{"compound": "SnSiGe2O8", "space_group": "P-1", "system": "+1% biaxial strain in the (001) plane", "method": "PBE", "volume [Å³/atom]": 10}
{"compound": "Mn3Ba2Ge", "space_group": "Pmc21", "method": "PBE", "volume [Å³/atom]": 28}
{"compound": "Ga2NAs", "space_group": "P3m1", "method": "SCAN", "volume [Å³/atom]": 17}
{"compound": "ordered Ba0.5Sr0.5ZrO3", "space_group": "Fm-3m", "method": "PBEsol", "volume [Å³/atom]": 14}